{"formula": "bcc Mo Σ11 (332)[1-10] symmetric tilt grain boundary containing Hf", "case": "1 solute atom per 0.93 nm²", "xc": "RPBE", "remark": "only its sign in r2SCAN was checked against measurements", "effect of solute on work of separation, per solute atom, Rice-Wang (positive = cohesion-enhancing, negative = embrittling), ground-state solute site on either fracture surface [eV]": -0.08}
{"formula": "ordered GeSe0.25S0.75", "sg": "P-1", "case": "aluminum-for-germanium substitution (Al_Ge), ordered-alloy cell, site 2i, S coordination number 3, mean interatomic distance to these S atoms 2.44 Å", "xc": "HSE06", "remark": "a charge may not be stable; not checked against measurements", "(+/0) thermodynamic transition level above the valence band edge [eV]": 0.79, "(+/0) thermodynamic transition level below the conduction band edge [eV]": 0.85, "(0/-) thermodynamic transition level above the valence band edge [eV]": 0.82, "(0/-) thermodynamic transition level below the conduction band edge [eV]": 0.81}
{"formula": "alpha-quartz silica", "sg": "P3_221", "case": "interstitial sodium paired with a hafnium-for-silicon substitution (Na_i–Hf_Si), M_tot = 0 μ_B at q = +1, M_tot = 1 μ_B at q = 0", "xc": "HSE06 + one-dimensional multiphonon theory", "remark": "one charge is never the lowest (negative U); from an extrapolated curve; near or past the s-wave limit, so it only shows fast capture; such values missed their lab check badly, and real capture can be far faster", "σ_n (direct multiphonon, 300 K, q = +1) [cm²]": 1e-12, "σ_n (direct multiphonon, 150 K, q = +1) [cm²]": 1.2e-12, "σ_n (direct multiphonon, 450 K, q = +1) [cm²]": 9.1e-13, "nonradiative electron capture coefficient at room temperature, direct multiphonon emission, for a center initially in charge state +1 [cm³/s]": 1.7e-05, "local Arrhenius activation energy of the electron-capture cross-section σ_n at about 300 K, trap charge +1 before capture [eV]": -0.01}
{"formula": "product complex for the gas-phase abstraction reaction PtF6 + SiCl3 → PtF5 + SiCl3F", "case": "spin-1/2 state", "xc": "ωB97X-D3(BJ)", "entropy with respect to the infinitely separated reactants (298 K, 1 bar) [J/(mol K)]": -154.8, "additional inter-reactant Pt–Cl bond distance [angstrom]": 2.39, "Mayer bond order of the additional Pt–Cl bond between the two reactants": 0.45, "Hirshfeld partial charge summed over the first reactant's atoms [e]": -0.44, "net spin population on the first reactant fragment": 1.00}
{"formula": "ordered Hf0.5Zr0.5O2", "sg": "Pc", "case": "missing oxygen atom paired with a tungsten-for-hafnium substitution (v_O–W_Hf), polar orthorhombic phase, Hf and Zr in alternate (001) planes, charge +3, spin 1/2, on the O site with 2 Hf and 2 Zr at a mean 2.19 Å, about C1 symmetry, nucleus: O with 1 W at 1.98 Å and 2 Zr at 2.08 to 2.21 Å, 1.98 Å from the atom with the most spin", "xc": "DD-PBE0 on HSE06 geometries", "¹⁷O Fermi contact term [MHz]": -2.48, "electron–nuclear dipolar coupling constant T for ¹⁷O (A∥ = A_iso + 2T) [MHz]": -8.43, "Voronoi atomic spin population ρ [electrons]": 0.062}
{"formula": "reaction Ru(chd)(CO)3* → Ru(chd)(CO)2* + CO* on Ru(10-15) precovered with 5.9 O per nm²", "case": "1.69 nm² cell, chd: 1,3-cyclohexadiene", "xc": "r2SCAN+rVV10//rev-vdW-DF2", "remark": "the same calculation in rev-vdW-DF2 missed its lab check on clean surfaces' barriers; the layer rearranges into a higher form than its reference, and a lower one may exist; the search may have missed a lower arrangement of the layer", "transition-state energy referenced to the vapour-phase reactant [eV]": -2.93}
{"formula": "a 3-atom Rh cluster on hydroxylated monoclinic HfO2(-111), with 2.3 terminal OH and 2.3 bridging OH per nm²", "case": "lowest form found, unreacted with the surface", "xc": "r2SCAN+rVV10", "remark": "this method missed its lab check; rests on an intact structure that is metastable against reacting with the surface", "formation energy per atom relative to the bulk metal [eV]": 2.54, "binding energy per atom relative to free atoms (positive = bound) [eV]": 3.25}
{"formula": "diamond-cubic germanium", "sg": "Fd-3m", "case": "substitutional manganese (Mn_Ge), at the measured lattice, charge -1, spin 2, about Cs symmetry, nucleus: Ge with 4 Ge at 2.43 to 2.46 Å, 4.02 Å from the atom with the most spin, mean of 2 alike", "xc": "r2SCAN on HSE06 geometries", "Voronoi atomic spin population ρ [electrons]": 0.013}
{"formula": "Rh", "sg": "Fm-3m", "case": "solute Co on the (111) surface, unreconstructed, with the B step (close-packed, with a triangular microfacet), on the vicinal (332) surface with terraces 12.3 Å wide, one Co per 8.0 Å of step, with Co in place of a top-layer Rh atom at the step's foot", "xc": "PBEsol", "vertical position with respect to the bulk-terminated step edge (positive upward) [angstrom]": -2.19, "lateral position relative to the bulk-terminated step edge (lower-terrace side positive) [angstrom]": 0.79, "shortest Co-Rh interatomic distance [angstrom]": 2.56}
{"formula": "β-Si3N4(0001) with 6.0 NH2 and 6.0 NH per nm²", "case": "Ti atom (bonded to 4 O, and to N of the surface) of intact adsorbed Ti(OMe)4, coverage 0.67 per nm²", "xc": "HSE06 ΔSCF on r2SCAN+rVV10 geometries", "remark": "its lab check passed, but had no case like this; its calibration, in a metal, may not carry over; less sure, as electrons probably drifted into a level that the hole pulls down; less sure for a transition metal in a compound", "Ti 2p3/2 BE (vs. E_vac of the adsorbate-free surface, one-point calibration to experiment) [eV]": 461.53}
{"formula": "substitutional Si on the C site near the interface of SiO2 on the polar faces of 4H-SiC, model 3", "case": "SiO2 on C-face 4H-SiC(000-1), interface 2, 0.5 Å deep in the 4H-SiC, site with 4 Si neighbours", "xc": "r2SCAN", "remark": "one site in one model; includes a wider rearrangement of the stack; not converged with the cell's size; the same calculation in HSE06 missed its lab check", "effective correlation energy U (negative for negative-U behavior), charge state +1 [eV]": 1.29}
{"formula": "amorphous ternary oxide containing gallium and zinc in a mole ratio of 5 to 1", "case": "O atom (bonded to 3 Ga; 3.22 Å from the defect) at an O vacancy (charge +2; the missing O was bonded to 3 Ga; nearest metals Ga at 1.9 Å, Ga at 2.2 Å, Ga at 2.3 Å, Ga at 3.0 Å and Ga at 3.5 Å)", "xc": "r2SCAN", "remark": "such values missed their lab check; a learned potential made the glass", "¹⁷O quadrupolar coupling constant C_Q [MHz]": 6.60, "EFG asymmetry parameter η": 0.64}
{"formula": "reaction Al(CH3CH(CH2)CH3)3* → Al(CH3CH(CH2)CH3)2* + CH3CH(CH2)CH3* on Al-terminated RuAl(100) precovered with 1.9 Me-amd per nm²", "case": "1.61 nm² cell, Me-amd: N,N'-dimethylacetamidinate", "xc": "harmonic transition-state theory on rev-vdW-DF2", "remark": "this method missed its lab check on clean surfaces' barriers; the barrier may be far too high, as the path may not begin at the reactant's lowest pose; the saddle has no imaginary mode on a rigid slab; any barrier to entering the layer is left out; may be too fast, as any rise to the separated fragments isn't counted", "log10 of the reactive sticking coefficient at 300 °C, neglecting site blocking by the layer": -1.7}
{"formula": "BN", "sg": "F-43m", "case": "Mn on B's site, charge -1, spin 5/2, about Td symmetry, nucleus: B with 4 N at 1.50 to 1.59 Å, 2.6 Å from the atom with the most spin, mean of 12 alike", "xc": "HSE06", "remark": "in a test radical the isotropic part was over 25% off the all-electron value", "¹¹B Fermi contact term A_iso [MHz]": 2.22, "A_dip(¹¹B) (A∥ = A_iso + 2A_dip) [MHz]": 1.26}
{"formula": "wurtzite aluminum nitride", "case": "osmium-for-aluminum substitution (Os_Al), M_tot = 2 μ_B at q = +3, M_tot = 1 μ_B at q = +2", "xc": "HSE06", "remark": "such values missed their lab check", "emission FWHM at 0 K for electron capture in charge state +3 [eV]": 0.46}
{"formula": "solid Fe(C5H3BrI)(C5H5) (C5H3BrI has SMILES Brc1c[cH-]cc1I)", "case": "molecular crystal, P212121, Z = 4 (primitive cell)", "xc": "rev-vdW-DF2", "calculated density [g/cc]": 2.519, "shortest lattice parameter [angstrom]": 9.665, "intermediate unit cell dimension [angstrom]": 10.281, "length of the longest crystallographic axis [angstrom]": 10.371, "lowest optical phonon frequency at Γ [1/cm]": 28}
{"formula": "reaction Ir(CH2CHCHCH2)(Cp)* → Ir(cyclo[CCHCHCHCH])(CH2CHCHCH2)* + H* on Ir(111) precovered with 7.4 O per nm²", "case": "1.61 nm² of surface per periodic cell", "xc": "RPBE//rev-vdW-DF2", "TS energy shift, covered minus clean surface, gas-referenced [eV]": 0.03}
{"formula": "zinc-blende GaP", "sg": "F-43m", "case": "Sn on P's site, charge +1, spin 1, about C3v symmetry, nucleus: P with 4 Ga at 2.32 to 2.37 Å, 3.99 Å from the atom with the most spin, mean of 3 alike", "xc": "r2SCAN on HSE06 geometries", "remark": "the ground state is unsure; the isotropic part lacks core polarization", "isotropic ³¹P hyperfine coupling constant [MHz]": 7.22, "³¹P anisotropic hyperfine coupling constant b (A∥ = a + 2b) [MHz]": 5.17}
{"formula": "formation of [Te(C2H3O2)(OH)3(H2O)] from [TeO(OH)2(H2O)] and C2H4O2 in aqueous solution", "case": "ligand, in any protonation state: acetate", "xc": "DLPNO-CCSD(T)/CBS//B3LYP-D4 plus ωB97M-V/SMD solvation with no outer waters", "remark": "not checked against measurements, and ωB97M-V/SMD's mean absolute error on binding constants is 9.3 log units", "log10(K_eq) at T = 25 °C": -0.8}
{"formula": "rhombohedral lanthanum aluminate", "case": "lithium-for-lanthanum substitution (Li_La)", "xc": "DD-RSH-CAM", "remark": "a charge may not be stable", "ZPL position for electron capture by a center of charge -1 [eV]": 4.83, "lattice reorganization energy λ (e⁻ capture, initial q = -1) [eV]": 1.30, "mean phonon energy of the q → q − 1 electron-capture transition with q = -1 [meV]": 66, "classical nonradiative multiphonon (NMP) barrier for electron capture in charge state -1 [eV]": 2.39, "luminescence band maximum for radiative capture of an electron by the defect with charge -1 [eV]": 3.53, "emission FWHM at room temperature for electron capture in charge state -1 [eV]": 0.75}
{"formula": "amorphous ternary oxide containing gallium and zinc in a mole ratio of 1 to 5", "case": "Zn atom (with a share of the trapped electrons; neighbours O at 2.03, 2.08 and 2.10 Å; nearest metal Zn at 2.44 Å; 1.54 Å from the defect) at an O vacancy (charge 0; the missing O was bonded to 4 Zn; nearest metals Zn at 1.5 Å, Zn at 1.7 Å, Zn at 2.4 Å, Zn at 2.9 Å and Zn at 3.0 Å)", "xc": "LAK on r2SCAN geometries", "remark": "such values missed their lab check; a learned potential made the glass; includes a lasting rearrangement of the glass", "⁶⁷Zn quadrupolar coupling constant C_Q [MHz]": -10.0, "EFG asymmetry parameter η": 0.59}
{"formula": "amorphous InGaZnO4 slab bearing 6.9 OH per square nanometer of surface", "case": "gain peak (mostly the O-H stretch of hydrogen-bonded OH bonded to Ga and In) in the infrared difference spectrum (after less before, reacting groups only, field normal to the surface, 20 cm-1 line width) of the step O-H* + AlMe3 → O-AlMe2* + CH4, cell covering 1.2 square nanometres", "xc": "r2SCAN+rVV10", "remark": "such values missed their lab check in r2SCAN+rVV10; one small patch, and a learned potential made the glass; the product may have lower forms", "harmonic frequency [1/cm]": 3444}
{"formula": "monoclinic zirconia", "case": "platinum-for-zirconium substitution (Pt_Zr), M_tot = 0 μ_B at q = -2, M_tot = 1 μ_B at q = -3", "xc": "DD-r2SCAN", "remark": "one charge is never the lowest (negative U)", "mass-weighted displacement ΔQ between charge states -2 and -3 [amu^½ Å]": 2.49, "maximum displacement of any atom between the q = -2 and q = -3 geometries [angstrom]": 0.31}
{"formula": "clean alpha-Al2O3 (1-102)", "case": "ordered monolayer of the amine C8H19N (R-NH2 → RNH2*, R = octyl)", "xc": "r2SCAN+rVV10 on rev-vdW-DF2 geometries", "remark": "this kind of calculation missed its lab check", "surface density that minimises the energy per molecule, of the two values 2.74 and 4.11 [molecules/nm²]": 4.11}